Calculated properties

compound & symmetry & case & theory & remark & result \\
\hline
rhombohedral TiTa2Ru4Al & R-3m, #166 & (11-20) slab, thickness t = 10.9 Å & WC & - & density of states within about 0.2 eV of the Fermi level 0.519 states/eV per atom \\
NbNiSi2 & P4/nmm & (100) surface, 7.1 Å film & HSE06 hybrid DFT & - & density of states within about 0.2 eV of the Fermi level 0.322 states/eV per atom; spin polarisation near the Fermi level 3.91 %; largest spin moment on one atom 0.452 μB \\
MgAuSb & - & thin film exposing the (110) face, ~11 Å thick, indexed on the ordered crystal's axes, outermost Mg replaced by Cd & vdW-DF2 & - & density of states within about 0.2 eV of the Fermi level 0.238 states/eV per atom \\
UPtGe & Imm2 & (100) surface, 6.5 Å film & DFT (PBEsol) & - & density of states within about 0.2 eV of the Fermi level 2.035 states/eV per atom; spin polarisation near the Fermi level 76.34 %; largest spin moment on one atom 2.151 μB \\
tetragonal LaCo4B4 & P4_2/n, #86 & (001) slab, thickness t = 5.6 Å & HISS & - & density of states within about 0.2 eV of the Fermi level 0.329 states/eV per atom \\
Y3Rh2Sn & - & thin film exposing the (101) face, film thickness ~10 Å, plane indexed on the ordered lattice & r2SCAN meta-GGA & - & density of states within about 0.2 eV of the Fermi level 0.571 states/eV per atom \\
Ag4Al3 & - & (100) film, about 11 Å thick ({211} on the underlying cubic axes), with Hg for the outermost Ag & DFT-LDA & doubtful & density of states within about 0.2 eV of the Fermi level 0.285 states/eV per atom \\
YCu2Si2 & I4/mmm & (100) surface, 5.9 Å film & HSE06 hybrid DFT & - & density of states within about 0.2 eV of the Fermi level 0.351 states/eV per atom \\
Sr2Ag2Ge & - & thin film exposing the (010) face, ~12 Å thick, indexed on the ordered crystal's axes, outermost Ag replaced by Au & mBEEF & - & density of states within about 0.2 eV of the Fermi level 0.407 states/eV per atom \\
tetragonal RhNi4 & I4/mmm, #139 & (110) slab, thickness t = 3.6 Å & r2SCAN meta-GGA & - & density of states within about 0.2 eV of the Fermi level 1.226 states/eV per atom; spin polarisation near the Fermi level -78.10 %; largest spin moment on one atom 1.210 μB \\
tetragonal Pd4Au3Al & I4/mmm, #139 & (100) slab, thickness t = 6.1 Å & r²SCAN+D3(BJ) & - & density of states within about 0.2 eV of the Fermi level 0.447 states/eV per atom \\
tetragonal Sc4ZrNi5 & P4/mmm, #123 & - & DFT (PBEsol) & - & density of states within about 0.2 eV of the Fermi level 0.807 states/eV per atom; shear modulus (Hill average) 47.88 GPa; Young's modulus (Hill average) 126.6 GPa; elastic constant C11 171.4 GPa; elastic constant C12 90.96 GPa; elastic constant C13 88.15 GPa \\
Ca5Ag4Zn & P4/mmm & (101) surface, 14.3 Å film & DFT (PBEsol) & - & density of states within about 0.2 eV of the Fermi level 0.692 states/eV per atom \\
hexagonal Ti5In & P-62m, #189 & - & r²SCAN+SOC & - & density of states within about 0.2 eV of the Fermi level 0.822 states/eV per atom \\
tetragonal V7Cr & I4/mmm, #139 & (100) slab, thickness t = 10.4 Å & r2SCAN meta-GGA & - & density of states within about 0.2 eV of the Fermi level 1.473 states/eV per atom \\
Sr3Mg2Au3Sn & Amm2 & (110) surface, 8.2 Å film & r2SCAN meta-GGA & - & density of states within about 0.2 eV of the Fermi level 0.498 states/eV per atom \\
orthorhombic CaNiAl & Pbcm, #57 & (010) slab, thickness t = 15.0 Å & DFT-LDA & - & density of states within about 0.2 eV of the Fermi level 0.572 states/eV per atom \\
orthorhombic BaSr2Pd2 & Cmc2_1, #36 & - & DFT (PBEsol) & - & density of states within about 0.2 eV of the Fermi level 0.473 states/eV per atom \\
monoclinic TaNi6Cu5 & P2/m, #10 & (001) slab, thickness t = 18.4 Å & r2SCAN meta-GGA & - & density of states within about 0.2 eV of the Fermi level 0.554 states/eV per atom \\
tetragonal Sr4IrAu & P4/mmm, #123 & (101) slab, thickness t = 16.9 Å & r²SCAN+SOC & - & density of states within about 0.2 eV of the Fermi level 0.404 states/eV per atom \\
orthorhombic Th2Al2C3 & Pnnm, #58 & (010) slab, thickness t = 17.3 Å & HSE06 hybrid DFT & - & density of states within about 0.2 eV of the Fermi level 0.129 states/eV per atom \\
tetragonal Sr2MgAu & P4/mmm, #123 & (110) slab, thickness t = 10.8 Å & DFT (PBEsol) & - & density of states within about 0.2 eV of the Fermi level 0.760 states/eV per atom \\
MgZrNi2 & - & thin film exposing the (110) face, roughly 9 Å in thickness, outermost Mg sites occupied by Al & vdW-DF-cx & - & density of states within about 0.2 eV of the Fermi level 0.688 states/eV per atom \\
Ir2In5 & - & thin film exposing the (001) face, roughly 11 Å in thickness, outermost In sites occupied by Zn & DFT (PBEsol) & - & density of states within about 0.2 eV of the Fermi level 0.339 states/eV per atom \\